r²SCAN run on orthorhombic ZnGa2SnN4 (Cmc2_1), (100) face finished: surface energy σ = 1.54 J m-2